Simulation summary

Calculations on the band of the umbrella of CH3 bonded to Ga (2 modes per cell) at the reacting site after the step Hf-O-H* + GaMe3 → Hf-O-GaMe2* + CH4 (earlier: HfCl4 binds at O-H and loses Cl as HCl, then H2O replaces the grafted group's Cl with OH, releasing HCl (three times)) on hydroxylated α-cristobalite SiO2(101) (single silanols, 4.9 OH/nm²) (cell area 1.6 nm²) with PBEsol (remark: not checked against measurements; the product may have lower forms; rough, from few k-points) yield an I_IR per cell (in-plane, x + y) of 17 km/mol.